Calculated properties

Compound & Space group & Case & Method & Remark & Result \\
\hline
Pt & Fm-3m & S on Pt's site at the intrinsic stacking fault on (111) & r²SCAN & - & Q_Bader(S), site nearest the fault plane -0.05 e; net atomic charge of S from Bader analysis, far from the fault -0.02 e; relaxation volume at a bulk-like site far from the fault plane 3.1 Å^3 \\
gas-phase dissociative ionization e⁻ + HNMe2 → NMe2⁺ (rearranged) + H + 2 e⁻ & - & parent molecule: dimethylamine & B2GP-PLYP-D3(BJ)//ωB97X-D3(BJ) & this method's mean absolute error is over its lab check's limit & 0 K thermochemical threshold energy 9.60 eV \\
the gas-phase ligand exchange Pt(MeCp)(CH3)3 + Al(C2H5)3 → Pt(C2H5)(MeCp)(CH3)2 + Al(C2H5)2(CH3) & - & - & PBE0-D3(BJ)//ωB97X-D3(BJ) & not checked against measurements; a lower saddle may exist & 298 K enthalpy of the transition structure for elementary step 1 of 2 on the singlet PES relative to infinitely separated reactants 54.4 kJ mol⁻¹ \\
elementary step RhO(hfac)* → hfac* + RhO* over Rh(100) & - & hfac: hexafluoroacetylacetonate & harmonic transition-state theory on optB88-vdW//rev-vdW-DF2 & the same calculation in rev-vdW-DF2 missed its lab check on barriers; an earlier saddle may be higher & log10(kf/s⁻¹) at 200 °C 7.2; log10(kf/s⁻¹) at 300 °C 8.2; log10(kf/s⁻¹) at 400 °C 8.9; log10 of the site-normalized backward rate constant in s⁻¹ at unit coverages, 300 °C 9.8 \\
hydroxylated monoclinic HfO2(-111), with 2.3 terminal OH and 2.3 bridging OH per nm² & - & surface Hf atom (bonded to 6 O, and to F of the adsorbate; 1.6 Å below the adsorbate-free surface's top heavy atom) beside intact adsorbed SiMe3F, coverage 0.76 per nm² & r2SCAN+rVV10 & at best metastable, as a reacted form is lower & shortest Hf-O bond distance 2.03 Å; Hf-O bond length (max) 2.25 Å; surface–adsorbate Hf–F bond length 2.27 Å \\
aqueous cleavage of the Si-O bond of Si(OH)2-O in the ring Si(OH)2O(SiH2O)2 (a cluster model of strained SiO2) by F⁻ with NH4⁺ & - & 3 further explicit waters, etchant at 1 mol/L, its parts already together, associative path & PBE0-D3(BJ)/SMD//B3LYP-D4 & this method missed its lab check & Gibbs free energy of the reactant complex relative to the separated reactants at 25 °C 9.5 kJ mol⁻¹; first transition-state free energy referenced to the reactants at infinite separation (silicon–fluorine bond formation, 25 °C) 39.8 kJ mol⁻¹; ΔGIM relative to the sum of the isolated reactants (adduct intermediate, T = 25 °C) 21.1 kJ mol⁻¹; G_rel(TS2) at 25 °C (Si–O bond rupture, isolated reactants = 0) 45.9 kJ mol⁻¹; ΔGPC relative to isolated reactants (T = 25 °C) 5.4 kJ mol⁻¹ \\
the aqueous cleavage of the Al-P bond of AlCl2(H2O)-PH2 (a cluster model of AlP) by H3PO4 & - & 3 further explicit waters, etchant at 1 mol/L, a path on which the metal first binds the new group & ωB97M-V/C-PCM//B3LYP-D4 & this method missed its lab check; no saddle was found, so a constrained structure stands in for it; in ωB97M-V/SMD it lies below a neighboring minimum, so is no barrier from that side; includes the metal's uptake of water; the metal may hold too few waters & Gibbs free energy of the fourth transition state (Al-P bond cleavage) relative to the separated reactants at 25 °C -118.2 kJ mol⁻¹ \\
HfO2 on (001)-oriented Si & - & Hf atom (bonded to 5 O at 1.99 to 2.29 Å and 1 Si at 3.15 Å; 3.2 Å from the defect's centre; 2.3 Å into the amorphous HfO2 from the interface) at a Si dangling bond (backed by three Si) (charge -1; 0.3 Å into the Si from the interface) in a stack & PBEsol ΔSCF on HSE06 geometries & atoms' shifts narrowly missed their lab check; one small model of the interface; the frozen core made Hf's shifts 21% too large in test molecules & Hf 4f chemical shift from the average binding energy in the bulk-like region of the amorphous HfO2 in the absence of the defect -0.08 eV; initial-state Hf 4f CLS vs. the mean line of the defect-free a-HfO2 interior 0.28 eV; ΔBE(Hf 4f), final-state component, w.r.t. avg. BE inside defect-free a-HfO2 -0.36 eV \\
alpha-cristobalite SiO2 (101) surface carrying 4.9 × 10¹⁴ single silanols/cm² & - & band of the symmetric C-H stretch of CH3 bonded to N (5 modes per cell) at the reacting site after the step La-O-H* + Hf(NMe2)4 → La-O-Hf(NMe2)3* + HNMe2 (earlier: LaCp3 binds at O-H and loses Cp as CpH, then H2O replaces the grafted group's Cp with OH, releasing CpH (twice)), 1.6 nm² cell & GGA-PBEsol & another conformer than in r2SCAN+rVV10; other bonds also changed, which the equation doesn't show; the product may have lower forms & average interatomic distance in the bonds that stretch 1.112 Å \\
bare Ta(110) & - & reaction O2 → O* + O* (dissociative adsorption), 1.23 nm² cell & r2SCAN+rVV10 & - & difference in zero-point energy between the product and the separated reactants (product minus reactants) 0.06 eV \\
amorphous ternary oxide containing indium and gallium in a mole ratio of 1 to 5 & - & Ga atom (bonded to 4 O; 2.62 Å from the defect) at an O vacancy holding two H (charge 0; as two H on metals; the missing O was bonded to 3 Ga; nearest metals Ga at 1.9 Å, Ga at 2.0 Å, Ga at 2.1 Å, Ga at 3.7 Å and Ga at 3.9 Å) & r²SCAN & such values missed their lab check; a learned potential made the glass & ⁷¹Ga quadrupolar coupling constant C_Q 23.2 MHz; asymmetry parameter of the nuclear quadrupole interaction 0.45 \\
a shorted capacitor of polar (Pca21) ZrO2 (111) between Ru(0001) electrodes & - & 6 cation planes thick, hcp Ru strained to fit the film, abrupt single-domain model, polarization counted from cubic fluorite, polarized from bottom to top, with one O vacancy just under cation plane 3 from the bottom (by its place in the cubic fluorite), on a site that is fourfold in the bulk, one per 46 Å², neutral cell & spin-polarized r2SCAN+rVV10 on geometries relaxed without spin & not checked against measurements & vacancy formation energy E_f (O2 reference at 0 K, no correction) 6.37 eV \\
gaseous GeMe3F & - & name: fluorotrimethylgermane & binary-encounter-Bethe (BEB) theory on G0W0 levels//ωB97X-D3(BJ) & not checked against measurements & total cross section for ionization by electron impact at 100 eV 13.4 Å²; total cross section for ionization by electron impact at 200 eV 10.7 Å²; total cross section for ionization by electron impact at 500 eV 6.34 Å²; total cross section for ionization by electron impact at 1000 eV 3.85 Å² \\
cubic purple gold & No. 225 & Ti diffusion by exchange with a vacancy, on Al's site, paired with a vacancy of Al & optB86b-vdW on r2SCAN geometries & not checked against measurements; activation energies built on it missed their lab check & 3D migration barrier 1.00 eV; peak energy of the highest impurity–vacancy exchange step, measured from the most strongly bound impurity–vacancy pair 0.92 eV \\
wurtzite aluminum nitride & No. 186 & Be–vacancy defect pair (BeAl–VN), charge -1, spin 1/2, about Cs symmetry, nucleus: Al with 3 N at 1.90 to 1.91 Å, with the most spin & PBEsol on HSE06 geometries & the isotropic part lacks core polarization & isotropic component of the aluminum-27 hyperfine interaction 405 MHz; axial part b of the aluminum-27 hyperfine interaction (A∥ = A_iso + 2b) 21.8 MHz \\
monoclinic arsenic(III) selenide & - & Se-site Bi (BiSe), on the 4e site with 2 As neighbours at a mean 2.45 Å, in the growth that favours it most, with chemical potentials relative to the elements of -0.75 eV for Bi and -0.23 eV for Se & r2SCAN+rVV10 with HSE06 band edges & not converged with the cell's size; not checked against measurements & formation energy (charge +3, Fermi level at VBM) 0.83 eV; formation energy (charge +2, Fermi level at VBM) 0.88 eV; formation energy (charge +1, Fermi level at VBM) 0.94 eV; formation energy (charge 0, Fermi level at VBM) 1.54 eV; formation energy (charge -1, Fermi level at VBM) 2.63 eV; formation energy (EF = Eg/2) 1.54 eV \\
amorphous ternary oxide containing indium and gallium in a mole ratio of 1 to 2 & - & O atom (bonded to 3 Ga at 1.80 to 2.22 Å), defect-free, quenched sample 3 & LAK on r2SCAN geometries & such values missed their lab check; a learned potential made the glass & nuclear quadrupole coupling constant C_Q of ¹⁷O 4.77 MHz \\
amorphous ternary oxide containing gallium and zinc in a mole ratio of 5 to 1 & - & O atom (bonded to 3 Ga; 3.74 Å from the defect) at interstitial H (charge +1; as a hydroxyl; nearest metals Ga at 2.3 Å, Ga at 2.4 Å, Ga at 2.7 Å, Ga at 2.9 Å and Ga at 3.1 Å) & r²SCAN & not checked against measurements; a learned potential made the glass; without the cell's charged background, about 0.2 eV higher per unit of positive charge; with the core hole its sign may differ & O 1s XPS binding energy shift (initial-state approximation) referenced to the mean of all O sites in the defect-free film 0.53 eV; initial-state O 1s core-level binding energy shift relative to the same atom in the defect-free structure 0.07 eV \\
Si (001) (2×1 phase, H-capped elsewhere) & - & band of the Ge-B stretch of BH2 bonded to Ge and Si (mixed with the bend of SiH bonded to B and two Si; skeletal bend at SiH bonded to B and two Si; the lower in wavenumber of 2 such; one mode per cell) at the reacting site after the step BH3(g) → BH2* + H* (at the two atoms of one dimer (bare Si and bare Ge)), 2.4 nm² cell & GGA-PBEsol & not checked against measurements; other bonds also changed, which the equation doesn't show; the product may have lower forms; rough, from few k-points & in-plane infrared intensity Ix + Iy per cell 71 km/mol \\
fluorinated (-111)-oriented slab of monoclinic HfO2 with 18.3 × 10¹⁴ fluorine atoms per cm² & - & reaction Hf* + 4 F* + 4 SiCl4(g) → Hf vacancy + HfCl4(g) + 4 SiFCl3(g) at a top Hf atom (originally bonded to 6 F; already out on the surface, 6.3 Å from its lattice site), in a rebuilt form of the surface, 1.31 nm² cell & ωB97M-V//r2SCAN+rVV10 & r2SCAN+rVV10 missed its lab check on which materials etch; the surface has many rebuilt forms, and lower ones may exist; the surface is metastable, as it has a lower form & energy of the overall reaction per atom removed 1.26 eV \\
bare GaAs(110) & - & O atom (bonded to O, and to As of the surface) of intact adsorbed O2, coverage 0.74 per nm² & HSE06 ΔSCF on r2SCAN+rVV10 geometries & its lab check passed, but had no case like this; a bond of the surface opens; less sure, as electrons probably drifted into a level that the hole pulls down & BE(O 1s) relative to E_vac of the surface prior to adsorption (single-line experimental calibration) 536.80 eV \\
hydroxyl-covered wurtzite-type ZnO(0001) bearing 5.6 bridge-bonded OH groups per square nanometer & - & surface Zn atom (bonded to 5 O; 1.2 Å below the adsorbate-free surface's top heavy atom; one of 2 alike) beside intact adsorbed iPrOH, coverage 0.92 per nm² & HSE06 ΔSCF on r2SCAN+rVV10 geometries & the slab has an unscreened polarization field; the slab's own field lowers the top's lines by roughly 0.2 eV against the substrate's; its calibration, in a metal, may not carry over; at best metastable, as a reacted form is lower; a bond of the surface opens & BE(Zn 2p3/2) relative to E_vac of the surface prior to adsorption (single-line experimental calibration) 1024.11 eV \\
amorphous TiSi2O6 & - & reaction Si-O + H2O → Si-OH + H-O of one molecule with one Si-O bond, at one 1.61 Å bond picked as typical, with the attacked Si bonded to 4 O, and the leaving O to 1 Si and 1 Ti at an angle of 139° to the bond & PBE0-D3(BJ) on r2SCAN+rVV10 geometries & the same calculation in r2SCAN+rVV10 missed its lab check on reaction energies; a learned potential made the glass; other bonds change too; the search is unsure in glasses with a metal; the attacked bond doesn't fully break; counted from a lower form of the glass & energy change on reaction, starting from the free gas and the gas-free glass (negative when favoured) 0.26 eV \\
amorphous In-Ga-Zn oxide (In:Ga:Zn = 2:1:1) & - & O atom (bonded to 2 Ga and 1 Zn; to 1 In, 2 Ga and 1 Zn without the defect; 1.63 Å from the defect) at an O vacancy (charge +2; the missing O was bonded to 2 Ga and 1 Zn; nearest metals Ga at 1.8 Å, Zn at 1.9 Å, Ga at 2.7 Å, Ga at 2.7 Å and Ga at 3.4 Å) & r²SCAN & not checked against measurements; a learned potential made the glass; without the cell's charged background, about 0.2 eV higher per unit of positive charge; with the core hole its sign may differ & O 1s XPS binding energy shift (initial-state approximation) referenced to the mean of all O sites in the defect-free film 0.14 eV; initial-state O 1s core-level binding energy shift relative to the same atom in the defect-free structure -0.22 eV \\
Cl substituting for Mo at the coincidence interface of tetragonal MoSi2(110) with TiN(001) & - & one solute atom per 1.06 nm², matched at 6:12 surface cells, rotated by 1.7°, TiN strained by 2.7% and -3.8% & r²SCAN & this method missed its lab check; an idealized interface, with no sites tried inside the TiN; a lower, rearranged form on a fracture surface isn't counted & solute-induced change in the work of separation per solute atom in the Rice-Wang model, solute on the MoSi2 side after fracture (negative = embrittling) -2.00 eV; change in work of separation per unit area, solute on the MoSi2 fracture surface -0.30 J m⁻² \\
Ga3≡N• dangling bond near the Al2O3/GaN(0001) interface & - & 1.0 Å into the GaN from interface 2, the N face, (000-1), of GaN against Al2O3, total charge 0, reaction: N-H + H′2 → N-H′ + HH′ & r²SCAN & one path at one site in one model; not checked against measurements & E(initial) w.r.t. isolated passivated site (q = 0) + gas-phase H2 0.76 eV; transition-state energy relative to the isolated neutral passivated site and gas-phase H2 3.88 eV; energy of the final configuration relative to an isolated uncharged passivated centre and one H2 molecule in vacuum 0.76 eV \\
[Ce(NO3)(H2O)8]³⁺ dissolved in water & - & tricapped trigonal prismatic, singlet, ligand bound by 1 O; ligand, in any protonation state: nitrate & ωB97M-V/SMD//B3LYP-D4 with no outer waters & - & Ce–O(ligand) WBI 0.59; lowest Wiberg index between cerium and an aqua ligand 0.41; highest WBI among the Ce–H2O bonds 0.49 \\
amorphous In-Ga oxide (In:Ga = 1:1) & - & O atom (bonded to 2 In and 1 Ga; 3.37 Å from the defect) at an O vacancy (charge 0; the missing O was bonded to 3 Ga; nearest metals Ga at 1.4 Å, Ga at 1.9 Å, Ga at 2.3 Å, In at 3.4 Å and Ga at 3.7 Å) & r²SCAN & not checked against measurements; a learned potential made the glass; with the core hole its sign may differ & O 1s XPS binding energy shift (initial-state approximation) referenced to the mean of all O sites in the defect-free film 0.07 eV; initial-state O 1s core-level binding energy shift relative to the same atom in the defect-free structure -0.38 eV \\
alpha-aluminium oxide & No. 167 & O-site N (NO), net spin 0 μB at charge +1 and 1 μB at charge 0 & HISS & the spin is unsure; this method missed its lab check & transition level ε(+/0) measured from the VBM 1.73 eV; transition level ε(+/0) measured down from the CBM 7.71 eV \\
cubic yttrium(III) oxide & No. 206 & Y-site Cu (CuY), charge -1, spin 1/2, on the Y site with 6 O at a mean 2.28 Å, about C1 symmetry, nucleus: Y with 6 O at 2.24 to 2.37 Å, 4.06 Å from the atom with the most spin & DD-PBE0 on HSE06 geometries & hardly checked against measurements for such a metal; the isotropic part lacks core polarization & ⁸⁹Y isotropic hyperfine coupling constant -1.45 MHz; ⁸⁹Y dipolar hyperfine coupling constant T (A∥ = A_iso + 2T) -0.26 MHz \\
encounter complex of the gas-phase protolysis Sc(N(CH3)2)3 + CH3OH → Sc(N(CH3)2)2(CH3O) + HN(CH3)2 & - & singlet & r2SCAN-D4//ωB97X-D3(BJ) & not checked against measurements & enthalpy relative to the separated reactants at 298 K -93.5 kJ mol⁻¹ \\
amorphous phase of In-Ga-Zn-O with 3:2:1 cation stoichiometry & - & O atom (neighbours In at 2.06 Å (which has 4 O), In at 2.21 Å (5 O), In at 2.21 Å (6 O), In at 2.37 Å (6 O); 2.76 Å from the defect) at an O vacancy (charge +2; the missing O was bonded to 4 In; nearest metals In at 2.2 Å, In at 2.4 Å, In at 2.5 Å, In at 2.5 Å and In at 3.0 Å) & r²SCAN & such values missed their lab check; a learned potential made the glass & nuclear quadrupole coupling constant C_Q of ¹⁷O -2.95 MHz; asymmetry parameter of the nuclear quadrupole interaction 0.53 \\